First-principles data

Compound  System  Functional  Remark  Binding energy offset of the cobalt 2p3/2 photoemission peak from the substrate's own peak [eV]
clean Co(0001) surface  surface Co atom (bonded to 9 Co, and to Br of the adsorbate; 0.1 Å above the adsorbate-free surface's top heavy atom; one of 6 alike) beside reacted Br2 (split into 2 × Br (on Co)), surface concentration Γ = 1.19 nm⁻²  PBEsol ΔSCF on r2SCAN+rVV10 geometries  other products may be lower; about the mean of a spin-split line  -0.21